Computed values

r²SCAN+rVV10 predicts that the reaction Ru(EtCp)2 → C14H17Ru* + H* (by C-H scission; Ru(EtCp)2 = bis(ethylcyclopentadienyl)ruthenium) at a full inhibitor layer of methanethiol (bound by MeSH → CH3S* + ½ H2; 6.3 per nm²) on clean Ru(0001) (in-plane cell area 1.57 nm²) (remark: a spectator ligand has slipped on or left its metal; the inhibitors move aside, over an unknown barrier) has a Bader charge of the reacting Ru atom at the transition state of 0.14 e, a Bader charge of the reacting C atom at the transition state of -0.25 e and a Bader charge of the reacting H atom at the transition state of -0.01 e.